lutetium aluminum carbide (LuAlC) (Cmcm) | PET-MAD-S 1.6 (machine-learned potential) | shear modulus (VRH average) 95.13 GPa | E_Hill 217.6 GPa | ν (Hill average) 0.144 | polycrystalline P-wave velocity 5.415 km s⁻¹ | transverse wave speed c_T in a polycrystalline solid 3.493 km s⁻¹ | θ_D from elastic constants 460.9 K
MoCrW intermetallic (P-4m2) | PET-OMat-S (machine-learned potential) | shear modulus (VRH average) 65.30 GPa | E_Hill 179.6 GPa | C11 342.7 GPa | C12 178.1 GPa | C13 202.8 GPa | C33 304.0 GPa
Co4PtPd2Ni3 intermetallic (P4mm) | EAM (force field) | shear modulus (VRH average) 59.58 GPa | E_Hill 161.3 GPa | C11 279.1 GPa | C12 118.6 GPa | C13 166.9 GPa | C33 201.3 GPa
Cu3Co5 intermetallic (Pmm2) | MACE-MPA-0 (machine-learned potential) | shear modulus (VRH average) 71.26 GPa | E_Hill 187.4 GPa | ν (Hill average) 0.315 | polycrystalline P-wave velocity 5.441 km s⁻¹ | transverse wave speed c_T in a polycrystalline solid 2.829 km s⁻¹ | θ_D from elastic constants 419.9 K
yttrium scandium antimonide (YScSb) (P4/nmm) | PET-MAD-S 1.6 (machine-learned potential) | shear modulus (VRH average) 41.08 GPa | E_Hill 102.3 GPa | C11 106.3 GPa | C12 58.44 GPa | C13 30.77 GPa | C33 149.5 GPa
Ru7Ge3Si (P-6m2) | MACE-MPA-0 (machine-learned potential) | shear modulus (VRH average) 34.82 GPa | E_Hill 99.49 GPa | C11 337.0 GPa | C12 284.4 GPa | C13 195.0 GPa | C33 219.1 GPa
Hf4Ru5Ga intermetallic (P4/mmm) | MACE-MPA-0 (machine-learned potential) | shear modulus (VRH average) 98.54 GPa | E_Hill 254.1 GPa | C11 354.0 GPa | C12 124.2 GPa | C13 115.5 GPa | C33 393.1 GPa
Ba2GeTe3 (P-3m1) | r²SCAN | shear modulus (VRH average) 20.22 GPa | E_Hill 51.44 GPa | C11 60.95 GPa | C12 18.52 GPa | C13 30.35 GPa
silver copper aluminum sulfide (AgCuAl2S4) (I-42m) | PET-MAD-S 1.6 (machine-learned potential) | shear modulus (VRH average) 26.71 GPa | E_Hill 71.69 GPa | C11 96.26 GPa | C12 66.88 GPa | C13 63.03 GPa | C33 101.8 GPa
Ag2CuAu9 intermetallic (C2/m) | PET-OMat-S (machine-learned potential) | shear modulus (VRH average) 17.82 GPa | E_Hill 51.01 GPa | ν (Hill average) 0.431 | polycrystalline P-wave velocity 3.013 km s⁻¹ | transverse wave speed c_T in a polycrystalline solid 1.046 km s⁻¹ | θ_D from elastic constants 136.5 K
lead cobalt tungsten oxide (Pb2CoWO6) (C2/m) | CHGNet 0.3.0 (machine-learned potential) | shear modulus (VRH average) 23.09 GPa | E_Hill 65.04 GPa | ν (Hill average) 0.409 | polycrystalline P-wave velocity 3.986 km s⁻¹ | transverse wave speed c_T in a polycrystalline solid 1.566 km s⁻¹ | θ_D from elastic constants 223.1 K
V2MnPd9 intermetallic (P4/mmm), cell parameters taken from Nb2MnPd9 | PET-OMat-S (machine-learned potential) | shear modulus (VRH average) 62.10 GPa | E_Hill 160.3 GPa | C11 187.6 GPa | C12 99.73 GPa | C13 99.98 GPa | C33 175.7 GPa
PdSiS (Pca21) | PET-MAD-S 1.6 (machine-learned potential) | shear modulus (VRH average) 65.35 GPa | E_Hill 165.8 GPa | ν (Hill average) 0.269 | polycrystalline P-wave velocity 6.096 km s⁻¹ | transverse wave speed c_T in a polycrystalline solid 3.428 km s⁻¹ | θ_D from elastic constants 445.4 K
Pt5PbGe (P4/mmm) | MACE-MPA-0 (machine-learned potential) | shear modulus (VRH average) 43.13 GPa | E_Hill 119.9 GPa | C11 235.8 GPa | C12 170.9 GPa | C13 148.8 GPa | C33 229.2 GPa
Ti2TaAl intermetallic (P4/mmm) | EAM (force field) (remark: doubtful: it relaxed to a cell whose proportions differ from the given one's by over 8%) | shear modulus (VRH average) 30.99 GPa | E_Hill 83.99 GPa | C11 109.3 GPa | C12 84.16 GPa | C13 93.08 GPa | C33 116.6 GPa
CaFeNiSi2 (I-4m2) | MACE-MPA-0 (machine-learned potential) | shear modulus (VRH average) 65.61 GPa | E_Hill 162.5 GPa | C11 194.2 GPa | C12 39.89 GPa | C13 73.36 GPa | C33 170.0 GPa
Rh2YGeP (I4mm) | MACE-MPA-0 (machine-learned potential) | shear modulus (VRH average) 58.87 GPa | E_Hill 154.9 GPa | C11 239.3 GPa | C12 89.22 GPa | C13 103.0 GPa | C33 197.2 GPa
Cd3SbBr3 (Pm), cell parameters taken from Cd3SbI3 | GGA-PBEsol | shear modulus (VRH average) 6.32 GPa | E_Hill 16.39 GPa | ν (Hill average) 0.298 | polycrystalline P-wave velocity 2.305 km s⁻¹ | transverse wave speed c_T in a polycrystalline solid 1.237 km s⁻¹
Ag5Zn4 intermetallic (I4/mmm) | PET-OMat-S (machine-learned potential) | shear modulus (VRH average) 20.93 GPa | E_Hill 57.75 GPa | C11 115.9 GPa | C12 57.33 GPa | C13 71.35 GPa | C33 88.54 GPa
Cu2Ag intermetallic (I4/mmm), cell parameters taken from Pd2Ag | PET-OMat-S (machine-learned potential) | shear modulus (VRH average) 18.46 GPa | E_Hill 48.88 GPa | C11 95.52 GPa | C12 25.04 GPa | C13 31.81 GPa | C33 57.57 GPa
indium gallium scandium arsenide (In4GaScAs6) (Pmm2) | PET-OMAD-S (machine-learned potential) | shear modulus (VRH average) 19.59 GPa | E_Hill 52.57 GPa | ν (Hill average) 0.342 | polycrystalline P-wave velocity 3.959 km s⁻¹ | transverse wave speed c_T in a polycrystalline solid 1.940 km s⁻¹ | θ_D from elastic constants 215.7 K
Hg2SiTe4 (I-42m) | r²SCAN | shear modulus (VRH average) 12.80 GPa | E_Hill 32.93 GPa | C11 40.05 GPa | C12 13.84 GPa | C13 22.38 GPa
beta-InSe, initial symmetry P63/mmc | r2SCAN+D3(BJ) | shear modulus (VRH average) 14.76 GPa | E_Hill 37.42 GPa | C11 69.38 GPa | C12 22.89 GPa | C13 11.05 GPa
Rh5Pd4 intermetallic (I4/mmm) | MACE-MPA-0 (machine-learned potential) | shear modulus (VRH average) 89.26 GPa | E_Hill 233.6 GPa | C11 335.7 GPa | C12 103.3 GPa | C13 167.2 GPa | C33 280.2 GPa
vanadium silicide (V7Si) (I4/mmm) | MACE-MPA-0 (machine-learned potential) | shear modulus (VRH average) 50.37 GPa | E_Hill 138.6 GPa | C11 261.2 GPa | C12 151.4 GPa | C13 151.8 GPa | C33 238.6 GPa
BaGe3S4 (Cmmm) | GGA-PBEsol | shear modulus (VRH average) 33.53 GPa | E_Hill 85.37 GPa | ν (Hill average) 0.273 | polycrystalline P-wave velocity 4.890 km s⁻¹ | transverse wave speed c_T in a polycrystalline solid 2.732 km s⁻¹
Y2CoPd3 intermetallic (R-3m) | MACE-MPA-0 (machine-learned potential) | shear modulus (VRH average) 43.22 GPa | E_Hill 114.6 GPa | C11 168.2 GPa | C12 78.07 GPa | C13 73.76 GPa | C33 200.7 GPa
strontium scandium tantalum oxide (Sr2ScTaO6) (P4/mmm) | GGA-PBEsol | shear modulus (VRH average) 93.71 GPa | E_Hill 236.6 GPa | C11 362.3 GPa | C12 80.40 GPa | C13 75.35 GPa
NiHf intermetallic (Pm-3m), cell parameters taken from NiTi | MACE-MPA-0 (machine-learned potential) | shear modulus (VRH average) 51.73 GPa | E_Hill 145.7 GPa | C11 298.0 GPa | C12 245.8 GPa | C44 81.56 GPa | ν (Hill average) 0.408
In2CN2O2 (P63/mmc) | r²SCAN | shear modulus (VRH average) 19.57 GPa | E_Hill 56.22 GPa | C11 178.4 GPa | C12 141.0 GPa | C13 115.2 GPa
magnesium zinc selenide (MgZnSe2) (P4/mmm) | SevenNet-0 (machine-learned potential) | shear modulus (VRH average) 31.88 GPa | E_Hill 82.60 GPa | C11 111.5 GPa | C12 39.38 GPa | C13 50.44 GPa | C33 102.7 GPa
Ti3Pb (I4/mmm) | PET-OMAD-S (machine-learned potential) | shear modulus (VRH average) 43.48 GPa | E_Hill 115.1 GPa | C11 142.3 GPa | C12 116.2 GPa | C13 74.94 GPa | C33 161.6 GPa